Simulation summary

DFT-r2SCAN gives a neutral V_{Au} center in In2Au2Ba [Pnma, No. 62] a change of the net moment by a vacancy of 0.00 μB. DFT-r2SCAN gives a neutral V_{N} center in cubic antiperovskite BiCa3N a change of the net moment by a vacancy of 0.00 μB. DFT-r2SCAN gives a neutral V_{Pt} center in PbPt2Ca2 [Fdd2, No. 43] a change of the net moment by a vacancy of 0.00 μB. DFT (LDA) gives a neutral V_{Pt} center in L12 SnPt3 a change of the net moment by a vacancy of 0.00 μB. DFT-r2SCAN gives a neutral v_{N} center in V3N2 [R-3c, No. 167] a change of the net moment by a vacancy of 0.00 μB. DFT-HSE06 gives a neutral O vacancy in CaY2Ge4O12 [P4/nbm] a change of the net moment by a vacancy of 0.00 μB. DFT-r2SCAN gives a neutral V_{O} center in IrSc3O6 [R-3, No. 148] a change of the net moment by a vacancy of 0.00 μB. DFT-r2SCAN gives a neutral V_{Zn} center in Zn2Rh3Sr [P6/mmm, No. 191] a change of the net moment by a vacancy of 4.31 μB. r2SCAN+rVV10 predicts that a neutral V_{Cd} center in Zn2CdMg2Se5 [Imm2, No. 44] has a change of the net moment by a vacancy of 1.66 μB. r2SCAN+rVV10 predicts that a neutral V_{Se} center in ZnK2Se2 [Ibam, No. 72] has a change of the net moment by a vacancy of 0.00 μB. r2SCAN+rVV10 gives a neutral V_{Ga} center in GaMgAgSe3 [I-42d, No. 122] a change of the net moment by a vacancy of 1 μB. DFT-r2SCAN gives a neutral V_{Y} center in AgY4Se3 [R-3m, No. 166] a change of the net moment by a vacancy of 0.00 μB. r2SCAN+U predicts that a neutral V_{Ni} center in NiGeO3 [R-3, No. 148] has a change of the net moment by a vacancy of 0.00 μB. r2SCAN+rVV10 predicts that a neutral V_{Se} center in Ga2BaSe4 [Fddd, No. 70] has a change of the net moment by a vacancy of 0.00 μB. r2SCAN+U gives a neutral V_{Mo} center in beta-ferric molybdate a change of the net moment by a vacancy of 0.00 μB. DFT-r2SCAN predicts that a neutral V_{Ag} center in RhAgS2 [R3m, No. 160] has a change of the net moment by a vacancy of 0.00 μB. r2SCAN+rVV10 gives a neutral V_{Ag} center in BiAg3Te4 [C2/m, No. 12] a change of the net moment by a vacancy of 0.00 μB. r2SCAN+rVV10 gives a neutral V_{Ge} center in ScGeTe3 [P-31m, No. 162] a change of the net moment by a vacancy of 0.00 μB. DFT-r2SCAN predicts that a neutral V_{Ni} center in NiK2As2 [Cmcm, No. 63] has a change of the net moment by a vacancy of 0.00 μB. DFT-r2SCAN gives a neutral Pd vacancy in La3Pd2Al9 [Immm] a change of the net moment by a vacancy of 0.00 μB. DFT-HSE06 gives a neutral V_{O} center in CrScTeO6 [P-31c, No. 163] a change of the net moment by a vacancy of 0.00 μB. r2SCAN+rVV10 predicts that a neutral V_{Se} center in InLaBa2Se5 [Cmc2_1, No. 36] has a change of the net moment by a vacancy of 0.00 μB. DFT-r2SCAN gives a neutral V_{Nb} center in IrNbB3 [Cmcm, No. 63] a change of the net moment by a vacancy of 0.00 μB. r2SCAN+rVV10 gives a neutral V_{Al} center in AlGaSb2 [P-4m2, No. 115] a change of the net moment by a vacancy of 0.00 μB.